MS-PBEl run on orthorhombic BaLa3In2 [Pmc2_1, orthorhombic], Pb replacing In (10-fold site), 1 of 8 replaced finished: mean density of states in a window of roughly ±0.4 eV centred on EF = 1.032 states/eV per atom
EAM (force field) run on tetragonal W4Mo [I4/m, tetragonal], (100) slab, 10.6-Å-thick slab finished: specific surface energy = 2.82 J m-2
PBEsol run on triclinic Cd4FeOTeSe3 [P1, triclinic] finished: magnetic moment per atom = 0.40 μB per atom
LDA run on Hf3Rh2Al3 [P-62m], neutral H interstitial, 24-atom cell finished: mean density of states in a window of roughly ±0.4 eV centred on EF = 0.455 states/eV per atom